Computed values

1. Ni27AlSi26 (Pm-3m, no. 221): r2SCAN meta-GGA E_form -0.26 eV atom⁻¹